* gaseous SeI2⁻, doublet, anion of: selenium diiodide: ωB97X-D3(BJ) Se-I distance (center to ligand) 2.681 Å, I-Se-I angle 143 degrees